Na2HgSiSe4 (I-42m, No. 121) by HSE -> hole mass (harmonic mean over directions) 1.109 m_e
KMgSbCl6 (P312) by GGA-PBEsol (remark: doubtful) -> hole mass (harmonic mean over directions) 8.274 m_e
LuAlNb2O8 (Cm, No. 8) by r2SCAN+D3(BJ) (remark: doubtful) -> hole mass (harmonic mean over directions) 5.046 m_e
CdCoS2 (P-4m2, No. 115) by LAK (remark: not the ground state) -> hole mass (harmonic mean over directions) 0.993 m_e, largest spin moment on one atom 2.574 μB
BaMgPtO3 (C2/m, No. 12) by vdW-DF2 (remark: doubtful) -> hole mass (harmonic mean over directions) 4.490 m_e
ordered AlP0.2As0.2Sb0.6 (R3m, No. 160) by GGA-PBEsol -> hole mass (harmonic mean over directions) 0.211 m_e
MgZnSe2 (R-3m) by AM05 (remark: doubtful: the gap is so narrow that the bands may be inverted) -> hole mass (harmonic mean over directions) 0.535 m_e
ordered Cs0.5K1.5S (P-4m2, No. 115) by r²SCAN -> hole mass (harmonic mean over directions) 2.305 m_e